{"compound": "Al2MgSiN4", "space_group": "Pc", "method": "evGW0 from r²SCAN", "evGW0 direct band gap [eV]": 6.46}